| Formula | Symmetry | Method | Bulk modulus B [GPa] |
|---|---|---|---|
| TiNi3Al2 | P-3m1 | r²SCAN | 179 |
| DyCo2Ga | Pmma | r²SCAN | 100 |
| BiMgSbO6 | P42nm | r2SCAN+rVV10 | 167 |
| Y3ZnPO3F2 | R-3m | r²SCAN | 128 |
| strontium manganate(VI) | P21/c | r²SCAN | 61 |
| La21As16Te8 | P-3m1 | r2SCAN+rVV10 | 46 |
| CoNiGa3 | P3m1 | r²SCAN | 151 |
| HfZr2Ni2 | Pnnm | r²SCAN | 129 |
| Ti2TaB4Bi | Pmmn | r2SCAN+rVV10 | 111 |
| La3Zn3As3N2 | P21/m | r2SCAN+rVV10 | 66 |
| PtCu8 | P-3m1 | r²SCAN | 176 |
| CoIrGe2 | Pmn21 | r²SCAN | 168 |
| In3Te2 | P-3m1 | r2SCAN+rVV10 | 28 |
| Co2IrPd6Pt | P4/mmm | r²SCAN | 205 |
| Ni3Ga2Al | P6/mmm | r²SCAN | 147 |
| Be2Si2C3 | P42/nmc | r2SCAN+rVV10 | 210 |
| nickel(II) metavanadate | C2/m | r2SCAN+U | 34 |
| BaPdCd | P4/nmm | GGA-PBEsol | 36 |
| Hf35TlSn3GeC28Sb10 | R3 | r²SCAN | 53 |
| InAlP2 | Pmn21 | r²SCAN | 79 |
| RbB5C | P4/m | r2SCAN+rVV10 | 154 |
| LaSbSe4 | P21/m | r2SCAN+D4 | 60 |
| Er3Ru2Ge2Si | Cmcm | r²SCAN | 117 |
| BaSr4Sc10Zr10Sb10S5 | I4/m | r²SCAN | 75 |
| Ni3CuZn4 | I4/mmm | r²SCAN | 162 |
| Sc2ZrInP2S2 | R-3m | r²SCAN | 75 |
| Bi2SF4 | C2/m | r2SCAN+rVV10 | 72 |
| Sn3O4F4 | P21/c | r2SCAN+rVV10 | 49 |
| KNa3Ba4B24Se4 | C2 | r²SCAN | 71 |
| Li2Sr3Y2Mg11N12 | C2/m | r²SCAN | 113 |
| Ge11Si5O32 | Cmmm | r²SCAN | 270 |
| VW4Ge3 | I4/mcm | r²SCAN | 247 |